Simulation summary

amorphous InGaZnO_x (In/Ga/Zn molar ratio 1/4/1), Ga atom (neighbours O at 1.84, 1.86 and 1.94 Å; H at 1.58 Å; nearest metal Ga at 3.09 Å; 1.58 Å from the defect) at an O vacancy holding one H (charge +1; as H on metal; the missing O was bonded to 2 Ga and 1 Zn; nearest metals Ga at 1.7 Å, Ga at 2.2 Å, Zn at 2.7 Å, Ga at 2.9 Å and Ga at 3.5 Å)
functional: LAK on r2SCAN geometries
remark: such values missed their lab check; a learned potential made the glass; the sign means little, as η is near 1
nuclear quadrupole coupling constant C_Q of ⁷¹Ga: -21.0 MHz
η (EFG): 0.96

amorphous InGaZnO4 quenched at 3 K/ps, Ga atom (bonded to 5 O at 1.87 to 2.14 Å), defect-free, quenched sample 6
functional: HSE06 on r2SCAN geometries
remark: such values missed their lab check; a learned potential made the glass
nuclear quadrupole coupling constant C_Q of ⁷¹Ga: -18.0 MHz

amorphous gallium zinc oxide with an atomic Ga:Zn ratio of 2:1, Ga atom (bonded to 4 O; 3.29 Å from the defect) at an O vacancy holding two H (charge +2; as one H on metal and a hydroxyl; the missing O was bonded to 2 Ga and 1 Zn; nearest metals Ga at 1.7 Å, Zn at 2.0 Å, Ga at 2.5 Å, Zn at 2.9 Å and Ga at 3.1 Å)
functional: r2SCAN
remark: such values missed their lab check; a learned potential made the glass; includes a lasting rearrangement of the glass
nuclear quadrupole coupling constant C_Q of ⁷¹Ga: -16.1 MHz
η (EFG): 0.64

amorphous form of Ga2O3, Ga atom (with a share of the trapped electrons; neighbours O at 1.87, 1.91, 1.96 and 1.99 Å; nearest metal Ga at 2.64 Å; 1.67 Å from the defect) at an O vacancy (charge 0; the missing O was bonded to 3 Ga; nearest metals Ga at 1.7 Å, Ga at 1.7 Å, Ga at 2.1 Å, Ga at 3.1 Å and Ga at 3.2 Å)
functional: LAK on r2SCAN geometries
remark: such values missed their lab check; a learned potential made the glass
nuclear quadrupole coupling constant C_Q of ⁷¹Ga: 24.9 MHz
η (EFG): 0.71